Computed values

Compound, Space group, Case, Functional, Remark, Result
γ-InSe, R3m, +1.12% shear strain between [1-100] and [11-20], rVV10, -, energy relative to the unstrained structure 0.241 meV per atom; shear stress τ 0.225 GPa
Zr4Mo4Al3Ga, Amm2, ε_biax = -1.2% in the (001) plane, HSE06, doubtful, energy relative to the unstrained structure 5.310 meV per atom
hexagonal BaBr2, P-62m, "+3% uniaxial strain along [1-100], other dimensions held", r2SCAN, -, energy relative to the unstrained structure 4.293 meV per atom; uniaxial tensile stress (negative in compression) 1.282 GPa
D022 TaPd3, I4/mmm, +3.6% [100] uniaxial strain, EAM (force field), -, energy relative to the unstrained structure -5.932 meV per atom; uniaxial tensile stress (negative in compression) -3.100 GPa
germanium disulphide, I-42d, ε_biax = +3% in the (001) plane, PET-OMat-S (machine-learned potential), -, energy relative to the unstrained structure 2.063 meV per atom; half-trace of the in-plane stress tensor (compression negative) 0.436 GPa
Pt2Au3, R-3m, ε_biax = -1% in the (0001) plane, EAM (force field), -, energy relative to the unstrained structure 2.580 meV per atom; half-trace of the in-plane stress tensor (compression negative) -2.379 GPa
Pb3SnSe4, R-3m, ε_biax = -2% in the (0001) plane, LDA, -, energy relative to the unstrained structure 5.927 meV per atom; half-trace of the in-plane stress tensor (compression negative) -1.795 GPa
zinc-blende SiGe, F-43m, +1% biaxial strain in the (111) plane, LDA, -, energy relative to the unstrained structure 2.524 meV per atom; half-trace of the in-plane stress tensor (compression negative) 1.871 GPa
Sc2InAlN4, P4mm, ε_biax = +2.25% in the (001) plane, PET-OMat-S (machine-learned potential), -, energy relative to the unstrained structure 10.40 meV per atom; half-trace of the in-plane stress tensor (compression negative) 6.245 GPa
Ge5Si3, Pm, "+3.6% (001) biaxial strain, out-of-plane dimension fixed", Tersoff (force field), -, energy relative to the unstrained structure 33.30 meV per atom; half-trace of the in-plane stress tensor (compression negative) 6.338 GPa
NbPt, Pmma, "+1.8% shear, axes [010] and [001]", PET-OMat-S (machine-learned potential), -, energy relative to the unstrained structure 1.487 meV per atom; shear stress τ 1.422 GPa
Sc3Al2N5, R-3m, +3% biaxial strain in the (0001) plane, r2SCAN, -, energy relative to the unstrained structure 30.34 meV per atom; half-trace of the in-plane stress tensor (compression negative) 15.18 GPa
VNi6Bi, P4/mmm, "-3% biaxial strain in the (001) plane, other dimensions held", SevenNet-0 (machine-learned potential), -, energy relative to the unstrained structure 28.76 meV per atom; half-trace of the in-plane stress tensor (compression negative) -13.69 GPa
In2GaAlSe4, C2, ε_biax = +1.5% in the (001) plane, PET-MAD-S 1.6 (machine-learned potential), doubtful: it relaxed to a cell whose proportions differ from the given one's by over 8%, energy relative to the unstrained structure 1.755 meV per atom; half-trace of the in-plane stress tensor (compression negative) 0.634 GPa
Al6N5P, P31m, ε_biax = -1.2% in the (0001) plane, LAK, -, energy relative to the unstrained structure 4.706 meV per atom; half-trace of the in-plane stress tensor (compression negative) -5.169 GPa
SnPbGe4S2Te4, Cm, +3% biaxial strain in the (001) plane, PET-OMAD-S (machine-learned potential), -, energy relative to the unstrained structure 7.276 meV per atom; half-trace of the in-plane stress tensor (compression negative) 1.479 GPa
Al6P5As, C222, +1.6% [010] uniaxial strain, PBEsol, -, energy relative to the unstrained structure 1.352 meV per atom; uniaxial tensile stress (negative in compression) 1.339 GPa
Ag2HgSnS3Se, Cm, +2% uniaxial strain along [010], r2SCAN, -, energy relative to the unstrained structure 1.280 meV per atom; uniaxial tensile stress (negative in compression) 0.805 GPa
1T-hafnium(IV) selenide, -, ε_biax = +1.5% in the (0001) plane, r2SCAN+D3(BJ), -, energy relative to the unstrained structure 4.941 meV per atom; half-trace of the in-plane stress tensor (compression negative) 2.121 GPa
15R-carborundum, -, +0.8% [11-20] uniaxial strain, non-SCC DFTB (tight binding), -, energy relative to the unstrained structure 0.909 meV per atom; uniaxial tensile stress (negative in compression) 3.412 GPa
Ni2AuGa, P4/mmm, ε_biax = +2.4% in the (001) plane, PET-OMat-S (machine-learned potential), -, energy relative to the unstrained structure 7.694 meV per atom; half-trace of the in-plane stress tensor (compression negative) 3.421 GPa
Sc2GaAlN4, P4/mmm, ε_biax = +2.4% in the (001) plane, PET-OMat-S+D3(BJ) (machine-learned potential), -, energy relative to the unstrained structure 14.78 meV per atom; half-trace of the in-plane stress tensor (compression negative) 9.044 GPa
TlInZnSiTe4, I222, +1.5% [100] uniaxial strain, r2SCAN, -, energy relative to the unstrained structure 1.172 meV per atom; uniaxial tensile stress (negative in compression) 0.813 GPa
indium(II) telluride, R3m, ε_biax = -3% in the (0001) plane, PET-MAD-S 1.6+D3(BJ) (machine-learned potential), -, energy relative to the unstrained structure 14.49 meV per atom; half-trace of the in-plane stress tensor (compression negative) -2.303 GPa